Calculated properties

When In<sub>2</sub>BP<sub>2</sub>Sb (P3m1) is calculated with PBEsol (remark: doubtful), the density of states within about 0.2 eV of the Fermi energy is 0.234 states/eV per atom.

We ran HSEsol on Y2ScAg (P4mm) and found that its density of states within about 0.2 eV of the Fermi energy is 1.126 states/eV per atom and its average Fermi velocity is 2.752 10⁵ m/s.

We ran LDA on GaRhRuNb (F-43m) and found that its density of states within about 0.2 eV of the Fermi energy is 1.034 states/eV per atom, its average Fermi velocity is 2.447 10⁵ m/s, its elastic tensor component C<sub>11</sub> is 205.3 GPa, its elastic tensor component C<sub>12</sub> is 277.0 GPa and its elastic tensor component C<sub>44</sub> is 90.70 GPa.

When Ta<sub>4</sub>W<sub>3</sub>Nb<sub>2</sub> (P-3m1) is calculated with N12, the density of states within about 0.2 eV of the Fermi energy is 0.932 states/eV per atom.

We ran rVV10 on TiTe2S (P21/m) and found that its density of states within about 0.2 eV of the Fermi energy is 0.260 states/eV per atom.

When Heusler ScPd2In (Fm-3m) is calculated with optB88-vdW, the density of states within about 0.2 eV of the Fermi energy is 0.520 states/eV per atom and the average Fermi velocity is 6.318 10⁵ m/s.

When LaYSn2 (P4/mmm) (on the lattice of LaYAl2) is calculated with HSE06, the density of states within about 0.2 eV of the Fermi energy is 0.964 states/eV per atom and the average Fermi velocity is 3.674 10⁵ m/s.

When CuInSb (P21/m) is calculated with optB86b-vdW, the density of states within about 0.2 eV of the Fermi energy is 0.410 states/eV per atom.

When RhMo (Cmmm) is calculated with TM, the density of states within about 0.2 eV of the Fermi energy is 0.939 states/eV per atom and the average Fermi velocity is 3.411 10⁵ m/s.

We ran r²SCAN on Ga<sub>2</sub>MnBaGe (P4/mmm) (under biaxial strain of -1.2% in the (100) plane) and found that its density of states within about 0.2 eV of the Fermi energy is 0.377 states/eV per atom, its energy relative to the unstrained structure is 4.175 meV/atom and its avg. in-plane stress (+ = tension) is -2.777 GPa.

When ZrSc<sub>3</sub>Sb<sub>2</sub> (P-4m2) is calculated with PBEsol, the density of states within about 0.2 eV of the Fermi energy is 0.864 states/eV per atom, the Voigt–Reuss–Hill shear modulus is 40.92 GPa, the Young's modulus (Voigt–Reuss–Hill average) is 105.9 GPa, the elastic tensor component C<sub>11</sub> is 119.9 GPa, the elastic tensor component C<sub>12</sub> is 64.75 GPa and the elastic tensor component C<sub>13</sub> is 58.36 GPa.

When RuNi (P4/mmm) is calculated with HSE06, the density of states within about 0.2 eV of the Fermi energy is 0.730 states/eV per atom and the average Fermi velocity is 6.023 10⁵ m/s.

When Ru<sub>2</sub>TiGe (Fm-3m) (+3.6% [110]/[001] shear strain) is calculated with PBEsol, the density of states within about 0.2 eV of the Fermi energy is 0.048 states/eV per atom, the energy relative to the unstrained structure is 6.645 meV/atom and the shear stress σ<sub>s</sub> is 4.337 GPa.

We ran MS-B86bl on MgLaCuGa (F-43m) and found that its density of states within about 0.2 eV of the Fermi energy is 0.441 states/eV per atom and its average Fermi velocity is 6.320 10⁵ m/s.

When MgCaGe<sub>3</sub> (Pmn2<sub>1</sub>) is calculated with r²SCAN, the density of states within about 0.2 eV of the Fermi energy is 0.127 states/eV per atom.

We ran r²SCAN on Zn<sub>2</sub>Zr<sub>3</sub>Y<sub>2</sub> (R3m) (remark: doubtful: the average over energy may be far from the value at the Fermi level itself, and can even change the other way) and found that its density of states within about 0.2 eV of the Fermi energy is 0.492 states/eV per atom.